Calculations on HfNbSn₂S₄Se₄ (space group P-1) with rev-vdW-DF2 yield a computed band gap of 0.0 eV.